Simulation summary

We ran DD-PBE0 on r²SCAN geometries on an additional K atom in porous low-k organosilicate (SiCOH) containing two CH3 groups for every three Si (charge 0, mean over cells' lowest sites) (remark: not checked against measurements; the glass is a bond-switching model; charge or spin leaves the guest in some cells) and found that its solution energy (against a free K atom) is -0.06 eV.

We ran r²SCAN+rVV10 on Zn-substituted polar orthorhombic Hf₀.₅Zr₀.₅O₂ with Zn on 3.12% of cation sites and 1.56% of the O sites vacant to compensate it ((111) film at 0% biaxial strain, one quasi-random Zr16Hf15ZnO63 cell, single domain, axis 1 the long one and 3 along the polarization as counted from fluorite) and found that its clamped-ion piezoelectric constant e33 is 0.60 C/m², its internal-strain part of the piezoelectric constant e33 is -2.01 C/m² and its clamped-ion elastic constant C33 is 430 GPa.

When adsorbed CNH₂ on Ni–Si-terminated NiSi(010) (lattice constants ordered b < a < c) is calculated with optB88-vdW//rev-vdW-DF2 (remark: the same calculation in rev-vdW-DF2 missed its lab check), the formation energy (against CH4(g), NH3(g) and H2(g)) is 1.17 eV.

When In adatom on a free-standing 1T-PtS₂ monolayer containing a single top-layer S vacancy (where it lands from below) is calculated with r²SCAN+rVV10, the Bader charge of In is 0.71 e, the Hirshfeld moment of In is 0.00 μB, the net spin moment is 1 μB, the shortest In-S distance is 2.86 Å and the shortest In-Pt distance is 3.24 Å.

When an unsupported 8-cation-layer (011) slab cleaved from ferroelectric o-Hf₀.₅Zr₀.₅O₂ (Pca21) (polar axis c, Hf and Zr in alternate planes, with 1 × (O²⁻ added on the positive face and O²⁻ taken off on the negative face) per 37 Å² cell) is calculated with PBEsol on r²SCAN+rVV10 geometries (remark: not checked against measurements; includes the effect of the field from its faces' net charge; it may have no barrier to the lower form; rough, as the bare film leaves this phase; only metastable), the energy change from the bare film (per pair of charges put on the faces, negative if favorable) is 1.850 eV.

We ran ωB97M-V//ωB97X-D3(BJ) on gaseous CoH(OH)(CO)2(NO) (remark: spin-contaminated) and found that its energy of the triplet relative to the singlet is 26.4 kJ/mol.

When gaseous SiO2 (name: silicon dioxide) is calculated with ωB97X-D3(BJ), the Si-O distance (center to ligand) is 1.505 Å and the O-Si-O angle is 180 degrees.

We ran ωB97M-V/SMD//B3LYP-D4 with no outer waters on the aqueous equilibrium [InCl5(H2O)]²⁻ + Cl⁻ ⇌ [InCl6]³⁻ + H2O (remark: this method missed its lab check; the method's mean absolute error on like measurements is 8.1 log units) and found that its log10 of the binding constant at 25 °C is -1.2 and its standard Gibbs energy of reaction at 25 °C is 6.8 kJ/mol.

When O vacancy with added S near the amorphous SiO₂/amorphous InGaZnO₄ interface (model 2) (0.5 Å into the amorphous InGaZnO4 from interface 2) is calculated with HISS (remark: one site in one model; the same calculation in HSE06 missed its lab check), the transition level above valence band of amorphous InGaZnO4 (+1/0) is 1.06 eV.

When the coincidence interface of Ru(0001) with N-terminated TiN(111) (matched at 16:13 surface cells, rotated by 13.9°, TiN strained by 0.3% and 0.3%) is calculated with RPBE (remark: not checked against measurements; an idealized interface; its electronic or magnetic state is unsure), the work of cleaving inside the Ru, leaving its interfacial layer attached is 4.90 J/m².

When the aqueous equilibrium [BF3(H2O)] + F⁻ ⇌ [BF4]⁻ + H2O is calculated with r²SCAN-D4/SMD//B3LYP-D4 with no outer waters (remark: the same calculation in ωB97M-V/SMD missed its lab check; the method's mean absolute error on like measurements is 8.8 log units), the log10 of the binding constant at 25 °C is 25.2.

When the gas-phase ion-pair dissociation e⁻ + MoF₄Cl₂ → MoF₃Cl₂⁺ + F⁻ + e⁻ is calculated with ωB97M-V//ωB97X-D3(BJ) (remark: not checked against measurements), the thermochemical threshold energy at 0 K is 9.42 eV.

We ran LAK on r²SCAN geometries on a Zn atom (bonded to 4 O; 3.40 Å from the defect) at an O vacancy (charge 0; the missing O was bonded to 1 In and 2 Ga; nearest metals Ga at 1.2 Å, In at 1.9 Å, Ga at 2.1 Å, Ga at 3.3 Å and Zn at 3.4 Å) in amorphous oxide with a metal composition of In:Ga:Zn = 2:1:2 (remark: such values missed their lab check; a learned potential made the glass; it may ionize in a larger cell) and found that its quadrupole coupling C_Q of ⁶⁷Zn is -23.4 MHz.

When wurtzite Al₀.₇₅Sc₀.₂₅N co-doped with Ca (4.17% of cation sites) and Si (4.17% of cation sites) (stress-free, one quasi-random Al32Sc12Si2Ca2N48 cell) is calculated with r²SCAN+rVV10 (remark: this method missed its lab check), the electromechanical coupling kt² is 14.9 %.

We ran DD-PBE0 on O_i defect in amorphous Ga-Zn oxide, cation ratio Ga:Zn = 1:1 (at a site where it rests at charge 0 as a peroxide ion, with O bonded to Ga at 1.94 Å, Zn at 2.05 Å, Zn at 2.06 Å, and O bonded to Zn at 1.95 Å, Zn at 2.33 Å, Zn at 2.41 Å) (remark: a learned potential made the glass; not checked against measurements, and a related check on crystals missed; a single hole may be bound too weakly; one site in one model) and found that its effective correlation energy U is -0.51 eV.

When a surface Ru atom (bonded to H, 6 Al and 4 Ru, and to C of the adsorbate; level with the adsorbate-free surface's top heavy atom) beside reacted Sn(NMe2)4 (split into C6H18N3Sn (on Al and Ru) and C2H6N (on Al and Ru)) on bare RuAl(110) (coverage 1.00 per nm²) is calculated with RPBE ΔSCF on r²SCAN+rVV10 geometries (remark: its lab check passed, but had no case like this; other products may be lower), the core-level Ru 3d5/2 binding-energy shift (relative to the substrate's own line) is -0.09 eV.